Calculated properties

We ran r2SCAN+rVV10 on an orthorhombic (Pca2_1) Hf<sub>0.5</sub>Zr<sub>0.5</sub>O<sub>2</sub>(001) ferroelectric capacitor with W(110) electrodes at zero bias (8 cation planes thick, ordered alloy, bcc W strained to fit the film, abrupt single-domain model, polarization counted from cubic fluorite, with Zr in place of all the outermost cations at its top interface, polarized away from the top interface) (remark: not checked against measurements) and found that its out-of-plane polarization at the film center normalized to the bulk value is 107 %.